When gaseous NbF4(NEtMe) (name: (ethylmethylamido)tetrafluoroniobium) is calculated with binary-encounter-Bethe (BEB) theory on G0W0 levels//ωB97X-D3(BJ) (remark: not checked against measurements), the total ionisation cross section σ_ion for 12 eV electrons is 0.165 Å², the total ionisation cross section σ_ion for 15 eV electrons is 0.855 Å², the total ionisation cross section σ_ion for 20 eV electrons is 4.39 Å², the total ionisation cross section σ_ion for 30 eV electrons is 10.5 Å², the total ionisation cross section σ_ion for 50 eV electrons is 16.3 Å² and the total ionisation cross section σ_ion for 70 eV electrons is 18.4 Å².
When gaseous CF2=CH (name: 2,2-difluorovinyl radical) is calculated with binary-encounter-Bethe (BEB) theory on G0W0 levels//ωB97X-D3(BJ) (remark: not checked against measurements), the total ionisation cross section σ_ion for 12 eV electrons is 0.110 Å², the total ionisation cross section σ_ion for 15 eV electrons is 0.489 Å², the total ionisation cross section σ_ion for 20 eV electrons is 1.32 Å², the total ionisation cross section σ_ion for 30 eV electrons is 3.20 Å², the total ionisation cross section σ_ion for 50 eV electrons is 5.16 Å² and the total ionisation cross section σ_ion for 70 eV electrons is 5.89 Å².
When gaseous TaCl5(NMe3) (name: pentachloro(trimethylamine)tantalum) is calculated with binary-encounter-Bethe (BEB) theory on G0W0 levels//ωB97X-D3(BJ) (remark: not checked against measurements), the total ionisation cross section σ_ion for 12 eV electrons is 0.711 Å², the total ionisation cross section σ_ion for 15 eV electrons is 4.60 Å², the total ionisation cross section σ_ion for 20 eV electrons is 12.6 Å², the total ionisation cross section σ_ion for 30 eV electrons is 23.4 Å², the total ionisation cross section σ_ion for 50 eV electrons is 31.7 Å² and the total ionisation cross section σ_ion for 70 eV electrons is 33.2 Å².
We ran binary-encounter-Bethe (BEB) theory on G0W0 levels//ωB97X-D3(BJ) on gaseous BCl3 (name: boron trichloride) (remark: not checked against measurements) and found that its total ionisation cross section σ_ion for 12 eV electrons is 0.0145 Å², its total ionisation cross section σ_ion for 15 eV electrons is 1.16 Å², its total ionisation cross section σ_ion for 20 eV electrons is 3.95 Å², its total ionisation cross section σ_ion for 30 eV electrons is 7.81 Å², its total ionisation cross section σ_ion for 50 eV electrons is 10.9 Å² and its total ionisation cross section σ_ion for 70 eV electrons is 11.4 Å².
We ran binary-encounter-Bethe (BEB) theory on G0W0 levels//ωB97X-D3(BJ) on gaseous GeH3Me (name: methylgermane) (remark: not checked against measurements) and found that its total ionisation cross section σ_ion for 12 eV electrons is 0.0573 Å², its total ionisation cross section σ_ion for 15 eV electrons is 1.14 Å², its total ionisation cross section σ_ion for 20 eV electrons is 3.24 Å², its total ionisation cross section σ_ion for 30 eV electrons is 6.02 Å², its total ionisation cross section σ_ion for 50 eV electrons is 7.85 Å² and its total ionisation cross section σ_ion for 70 eV electrons is 8.01 Å².
We ran binary-encounter-Bethe (BEB) theory on G0W0 levels//ωB97X-D3(BJ) on gaseous MgI2 (name: magnesium diiodide) (remark: not checked against measurements) and found that its total ionisation cross section σ_ion for 12 eV electrons is 1.79 Å², its total ionisation cross section σ_ion for 15 eV electrons is 4.91 Å², its total ionisation cross section σ_ion for 20 eV electrons is 8.57 Å², its total ionisation cross section σ_ion for 30 eV electrons is 12.4 Å², its total ionisation cross section σ_ion for 50 eV electrons is 14.1 Å² and its total ionisation cross section σ_ion for 70 eV electrons is 13.5 Å².
When gaseous BMe2(iPr) (name: isopropyldimethylborane) is calculated with binary-encounter-Bethe (BEB) theory on G0W0 levels//ωB97X-D3(BJ) (remark: not checked against measurements), the total ionisation cross section σ_ion for 12 eV electrons is 0.303 Å², the total ionisation cross section σ_ion for 15 eV electrons is 1.93 Å², the total ionisation cross section σ_ion for 20 eV electrons is 6.13 Å², the total ionisation cross section σ_ion for 30 eV electrons is 12.1 Å², the total ionisation cross section σ_ion for 50 eV electrons is 16.8 Å² and the total ionisation cross section σ_ion for 70 eV electrons is 17.6 Å².
When gaseous NFCl (name: chlorofluoronitrogen) is calculated with binary-encounter-Bethe (BEB) theory on G0W0 levels//ωB97X-D3(BJ) (remark: not checked against measurements), the total ionisation cross section σ_ion for 12 eV electrons is 0.0289 Å², the total ionisation cross section σ_ion for 15 eV electrons is 0.397 Å², the total ionisation cross section σ_ion for 20 eV electrons is 1.44 Å², the total ionisation cross section σ_ion for 30 eV electrons is 3.29 Å², the total ionisation cross section σ_ion for 50 eV electrons is 5.15 Å² and the total ionisation cross section σ_ion for 70 eV electrons is 5.77 Å².
We ran binary-encounter-Bethe (BEB) theory on G0W0 levels//ωB97X-D3(BJ) on gaseous TiCl4 (name: titanium tetrachloride) (remark: not checked against measurements) and found that its total ionisation cross section σ_ion for 12 eV electrons is 0.00326 Å², its total ionisation cross section σ_ion for 15 eV electrons is 1.92 Å², its total ionisation cross section σ_ion for 20 eV electrons is 6.13 Å², its total ionisation cross section σ_ion for 30 eV electrons is 11.5 Å², its total ionisation cross section σ_ion for 50 eV electrons is 15.7 Å² and its total ionisation cross section σ_ion for 70 eV electrons is 16.5 Å².
We ran binary-encounter-Bethe (BEB) theory on G0W0 levels//ωB97X-D3(BJ) on gaseous CF3NO (name: trifluoronitrosomethane) (remark: not checked against measurements) and found that its total ionisation cross section σ_ion for 12 eV electrons is 0.0564 Å², its total ionisation cross section σ_ion for 15 eV electrons is 0.246 Å², its total ionisation cross section σ_ion for 20 eV electrons is 0.981 Å², its total ionisation cross section σ_ion for 30 eV electrons is 3.23 Å², its total ionisation cross section σ_ion for 50 eV electrons is 5.94 Å² and its total ionisation cross section σ_ion for 70 eV electrons is 7.14 Å².
When gaseous RhF3 (name: rhodium trifluoride) is calculated with binary-encounter-Bethe (BEB) theory on Hartree-Fock orbitals with an ωB97M-V threshold (remark: not checked against measurements), the total ionisation cross section σ_ion for 12 eV electrons is 0.00511 Å² and the total ionisation cross section σ_ion for 15 eV electrons is 0.0846 Å².
When gaseous ClNO (name: nitrosyl chloride) is calculated with binary-encounter-Bethe (BEB) theory on G0W0 levels//ωB97X-D3(BJ) (remark: not checked against measurements), the total ionisation cross section σ_ion for 12 eV electrons is 0.0785 Å², the total ionisation cross section σ_ion for 15 eV electrons is 0.906 Å², the total ionisation cross section σ_ion for 20 eV electrons is 2.14 Å², the total ionisation cross section σ_ion for 30 eV electrons is 4.19 Å², the total ionisation cross section σ_ion for 50 eV electrons is 6.02 Å² and the total ionisation cross section σ_ion for 70 eV electrons is 6.50 Å².
When gaseous GeH2Br2 (name: dibromogermane) is calculated with binary-encounter-Bethe (BEB) theory on G0W0 levels//ωB97X-D3(BJ) (remark: not checked against measurements), the total ionisation cross section σ_ion for 12 eV electrons is 0.537 Å², the total ionisation cross section σ_ion for 15 eV electrons is 2.63 Å², the total ionisation cross section σ_ion for 20 eV electrons is 5.99 Å², the total ionisation cross section σ_ion for 30 eV electrons is 10.1 Å², the total ionisation cross section σ_ion for 50 eV electrons is 12.6 Å² and the total ionisation cross section σ_ion for 70 eV electrons is 12.6 Å².
When gaseous ZrCl2(OMe)2 (name: dichlorodimethoxozirconium) is calculated with binary-encounter-Bethe (BEB) theory on Hartree-Fock orbitals with an ωB97M-V threshold (remark: not checked against measurements), the total ionisation cross section σ_ion for 12 eV electrons is 0.126 Å² and the total ionisation cross section σ_ion for 15 eV electrons is 1.80 Å².
We ran binary-encounter-Bethe (BEB) theory on G0W0 levels//ωB97X-D3(BJ) on gaseous GeF3 (name: trifluorogermyl radical) (remark: not checked against measurements) and found that its total ionisation cross section σ_ion for 12 eV electrons is 0.0114 Å², its total ionisation cross section σ_ion for 15 eV electrons is 0.121 Å², its total ionisation cross section σ_ion for 20 eV electrons is 1.01 Å², its total ionisation cross section σ_ion for 30 eV electrons is 2.97 Å², its total ionisation cross section σ_ion for 50 eV electrons is 5.02 Å² and its total ionisation cross section σ_ion for 70 eV electrons is 5.85 Å².
When gaseous WOCl4(py) (name: tetrachlorooxo(pyridine)tungsten) is calculated with binary-encounter-Bethe (BEB) theory on Hartree-Fock orbitals with an ωB97M-V threshold (remark: not checked against measurements), the total ionisation cross section σ_ion for 12 eV electrons is 0.323 Å², the total ionisation cross section σ_ion for 15 eV electrons is 2.75 Å², the total ionisation cross section σ_ion for 20 eV electrons is 8.69 Å², the total ionisation cross section σ_ion for 30 eV electrons is 17.7 Å², the total ionisation cross section σ_ion for 50 eV electrons is 25.7 Å² and the total ionisation cross section σ_ion for 70 eV electrons is 27.6 Å².